Simulation summary

Calculations on the reaction [C2H5O]* + HfI4 → I* + [C2H5O]HfI3 at a full inhibitor layer of ethanol (bound by EtOH → C2H5O* + ½ H2; 5.7 per nm²) on bare Ru(0001) (1.57 nm² cell) with optB88-vdW//r2SCAN+rVV10 (remark: not checked against measurements) yield a ΔE_rxn (separated reactants → adsorbed products) of -1.71 eV.
Calculations on the reaction SiClCH3* → CH3* + SiCl* on Mo(110) with optB88-vdW//rev-vdW-DF2 (remark: not checked against measurements) yield a reaction energy for separately adsorbed reactants and products of -0.76 eV.
Calculations on the reaction N-H* + Hf(OtBu)4 → N-Hf(OtBu)3* + tBuOH (Hf(OtBu)4 = tetrakis(tert-butoxo)hafnium) on AlN(0001), with NH2 on three in four of the top Al atoms and NH3 on the rest (1.00 nm² cell) with ωB97M-V//r2SCAN+rVV10 (remark: not checked against measurements; the polar slab has an unscreened field) yield a ΔE_rxn (separated reactants → adsorbed products) of -0.28 eV, a ΔE_r for non-interacting reactants going to non-interacting products of 0.17 eV, an annealed-surface reaction energy, separated reactants to separated products of -1.53 eV and an energy required to desorb the gaseous product of 0.45 eV.
With rev-vdW-DF2, we obtain for the reaction N2H4* → NH2NH* + H* on Ir(211) (remark: not checked against measurements) a reaction energy for separately adsorbed reactants and products of -0.53 eV.
Calculations on CNH₂* → CNH* + H* on the Sc/Si-terminated ScSi(010) surface (lattice constants c < a < b) with optB88-vdW//rev-vdW-DF2 (remark: not checked against measurements; the program warned about an electronic state) yield a reaction energy for separately adsorbed reactants and products of -0.78 eV.
Calculations on the reaction AlCl3F* → AlCl2F* + Cl* on Al/Ir-terminated IrAl(110) with r2SCAN+rVV10//rev-vdW-DF2 (remark: this method puts whole depositions too far uphill) yield a reaction energy for separately adsorbed reactants and products of -0.44 eV.
With optB88-vdW//rev-vdW-DF2, we obtain for the dissociation step *RhH(CO)₂ → *RhH(CO) + *CO on the (111) facet of Rh (remark: this method puts whole depositions too far uphill) a reaction energy for separately adsorbed reactants and products of 0.04 eV.
Calculations on hydrogen transfer from adsorbed C₂H₄ to the N-terminated ε-TaN(10-11) surface to form adsorbed CH₂CH with rev-vdW-DF2 (remark: not checked against measurements) yield a reaction energy for separately adsorbed reactants and products of -0.45 eV.
With r2SCAN+rVV10, we obtain for the reaction O-H* + HfCpCl3 → O-HfCl3* + CpH (HfCpCl3 = trichloro(cyclopentadienyl)hafnium) on amorphous MoO₃, OH coverage 4.1 nm⁻² (native MoOx model) (1.46 nm² cell) (remark: not checked against measurements; one patch of a glass that a learned potential made) a ΔE_rxn (separated reactants → adsorbed products) of -0.52 eV, a ΔE_r for non-interacting reactants going to non-interacting products of -0.06 eV, an annealed-surface reaction energy, separated reactants to separated products of -0.37 eV and an energy required to desorb the gaseous product of 0.46 eV.
With r2SCAN+rVV10//rev-vdW-DF2, we obtain for the reaction Al(CH3CH(CH2)CH3)2(dmap)* → Al(CH3CH(CH2)CH3)(dmap)* + CH3CH(CH2)CH3* on Al-terminated θ-CuAl2(001) (dmap: 1-dimethylamino-2-propoxide) (remark: this method puts whole depositions too far uphill) a reaction energy for separately adsorbed reactants and products of -0.38 eV.
With r2SCAN+rVV10, we obtain for the reaction [C4H10N]* + Ru(tmm)(CO)3 → [C4H10N]Ru(tmm)(CO)2* + CO (Ru(tmm)(CO)3 = tricarbonyl(trimethylenemethane)ruthenium) at a full inhibitor layer of butylamine (bound by BuNH2 → C4H10N* + ½ H2; 5.6 per nm²), less one molecule per cell, on pristine (100) surface of TiN (1.78 nm² cell) (remark: not checked against measurements) a ΔE_rxn (separated reactants → adsorbed products) of 1.31 eV.
Calculations on the bimolecular surface reaction of N(CH₃)₂ and HCOOH adsorbates to HN(CH₃)₂ and HCOO adsorbates on the (110) face of tungsten with r2SCAN+rVV10//rev-vdW-DF2 (remark: not checked against measurements) yield a reaction energy for separately adsorbed reactants and products of -0.37 eV.
With RPBE//r2SCAN+rVV10, we obtain for the reaction O-H* + O-HfCl3* → (O)2HfCl2* + HCl (later ligand exchange; following O-H* + HfCl4 → O-HfCl3* + HCl; the grafted Hf is bonded to two O and one OH of the surface; one surface proton has also moved) on hydroxylated monoclinic HfO₂(001) with 7.6×10¹⁴ cm⁻² bridging OH groups (1.06 nm² cell) (remark: not checked against measurements) an E_rxn to the isolated products, best site sampled of 0.94 eV.
Calculations on the reaction CH3CH2CH3* → CH3CH2CH2* + H* on Si-terminated NbSi2(10-12) with r2SCAN+rVV10//rev-vdW-DF2 (remark: not checked against measurements) yield a reaction energy for separately adsorbed reactants and products of -0.58 eV.
With r2SCAN+rVV10, we obtain for the reaction thiophene → C4H4S* (with its ring open) on bare Cu(111) (0.88 nm² cell) (remark: not checked against measurements) a ΔE_rxn (separated reactants → adsorbed products) of -0.92 eV.
With rev-vdW-DF2//r2SCAN+rVV10, we obtain for the etch step HCl(g) → Cl (on 3 Ta) + H (on 3 Ta) (HCl breaking its H-Cl bond) on clean Ta(110) (1.23 nm² cell) (remark: not checked against measurements) a ΔE_rxn (separated reactants → product) of -3.42 eV.
Calculations on MoO₂(NH)Cl* decomposition to MoO₂(NH)* + Cl* over Mo/N-terminated β-Mo₂N(001) with optB88-vdW//rev-vdW-DF2 (remark: this method puts whole depositions too far uphill; the program warned about an electronic state) yield a reaction energy for separately adsorbed reactants and products of 0.12 eV.
Calculations on the reaction Co(iPr-dad)* → Co(CH3CH(CH3)NCHCNCH(CH3)CH3)* + H* on Co/Si-terminated CoSi(100) (iPr-dad: 1,4-diisopropyl-1,4-diazabutadiene) with optB88-vdW//rev-vdW-DF2 (remark: this method puts whole depositions too far uphill) yield a reaction energy for separately adsorbed reactants and products of 0.11 eV.
With rev-vdW-DF2, we obtain for *CH₃CH(CH₃)NCH → *CH₃CH(CH₃)NC + *H over Ni(111) (remark: not checked against measurements) a reaction energy for separately adsorbed reactants and products of -0.18 eV.
Calculations on the reaction Si-C + H2O → Si-OH + H-C of one molecule with one Si-C bond in amorphous SiOCN with 11% H (modelled as Si40O40N18C10H14) (at one 1.88 Å bond picked as typical, with the attacked Si bonded to 2 O, 1 N and 1 C, and the leaving C to 2 H and 2 Si at angles of 106°, 106° and 129° to the bond) with r2SCAN+rVV10 (remark: this method missed its lab check on reaction energies; the glass is a bond-switching model) yield a ΔE_rxn (vs. free molecule + empty glass, negative = favourable) of 0.08 eV.
Calculations on scission of SiCl₂I₂* into SiCl₂I* and I* on the (100) face of the δ phase of Ni₂Si terminated by Ni (axes b < a < c) with RPBE//rev-vdW-DF2 (remark: not checked against measurements; a bond is so stretched that an adsorbate may be little more than its pieces) yield a reaction energy for separately adsorbed reactants and products of -1.59 eV.
With RPBE//rev-vdW-DF2, we obtain for SiClOCH₃_ads → SiOCH₃_ads + Cl_ads on silicon-terminated TaSi₂(10-12) (remark: not checked against measurements) a reaction energy for separately adsorbed reactants and products of -0.51 eV.
Calculations on the reaction C (second layer) + Si (top layer) → C (top layer) + Si (second layer) (direct exchange between the top two layers; the two bonded atoms swap places directly, with no adatom or vacancy to help) on clean Si(001)-2×1, strained by +1.5% in its plane (2.44 nm² cell) with rev-vdW-DF2//r2SCAN+rVV10 (remark: not checked against measurements) yield a reaction energy ΔE of -0.63 eV.
Calculations on cleavage of hydrogen from surface-bound SiH₂Cl, with SiHCl and H both staying adsorbed, on tetragonal MoSi₂(112) terminated by silicon with optB88-vdW//rev-vdW-DF2 (remark: not checked against measurements) yield a reaction energy for separately adsorbed reactants and products of -0.26 eV.
With HSE06-D3(BJ)//r2SCAN+rVV10, we obtain for the reaction Be (adatom) + In (top layer) → Be (top layer) + In (adatom) (an adatom's exchange into the top layer) on clean (110)-oriented InAs surface (1.57 nm² cell) (remark: not checked against measurements) a reaction energy ΔE of -1.46 eV.
With ωB97M-V//r2SCAN+rVV10, we obtain for the reaction Si2H5* → SiH* + SiH4(g) (elimination from an adsorbed fragment; the group's SiH3 leaves with one of its own H atoms) at two bonded surface atoms (Si-Si2H5 and Si-H) on Si(110) surface with all other surface sites capped by H (1.25 nm² cell) (remark: not checked against measurements) an energy change of reaction, final state = separated products of 2.22 eV.
Calculations on the reaction NH3* + Cl* → NH2* + HCl* on Ni/Si-terminated NiSi(010) (axes b < a < c) with optB88-vdW//rev-vdW-DF2 (remark: not checked against measurements) yield a reaction energy for separately adsorbed reactants and products of 1.21 eV.
Calculations on the reaction cyclo[CH2CH2CH2CH2CH2CH2]* → cyclo[CH2CH2CH2CH2CH2CH]* + H* on Al-terminated γ-TiAl(110) with RPBE//rev-vdW-DF2 (remark: not checked against measurements) yield a reaction energy for separately adsorbed reactants and products of 0.43 eV.
With RPBE//rev-vdW-DF2, we obtain for Rh(CH₂CHCH₂)(CO)₂* → Rh(CH₂CHCH₂)(CO)* + CO* on Si-terminated RhSi(011) (MnP type, lattice parameters b < a < c) (remark: this method puts whole depositions too far uphill) a reaction energy for separately adsorbed reactants and products of -0.40 eV.
Calculations on cyclo[C(CH₃)CH₂CH₂CH₂CH]* + * → cyclo[C(CH₃)CH₂CH₂CHCH]* + H* over Pt(111) with r2SCAN+rVV10//rev-vdW-DF2 (remark: not checked against measurements) yield a reaction energy for separately adsorbed reactants and products of -0.38 eV.
Calculations on the reaction [C4H7O2]* + Ru(EtCp)2 → EtCp* + [C4H7O2]Ru(EtCp) (Ru(EtCp)2 = bis(ethylcyclopentadienyl)ruthenium) at a full inhibitor layer of butanoic acid (bound by nPrCOOH + OH* → C4H7O2* + H2O; 3.4 per nm²) on a-SiO₂ with a surface OH coverage of 4.1 per nm² (1.45 nm² cell) with r2SCAN+rVV10 (remark: not checked against measurements; one patch of a glass that a learned potential made; the by-product is still bonded; the slab has a lower form) yield an E_rxn (isolated reactants to intermediate, byproduct retained) of 2.17 eV.
Calculations on C₂H₅(a) → C₂H₄(a) + H(a) on the (110) face of CsCl-prototype RuSi terminated by both Ru and Si with r2SCAN+rVV10//rev-vdW-DF2 (remark: not checked against measurements) yield a reaction energy for separately adsorbed reactants and products of -0.10 eV.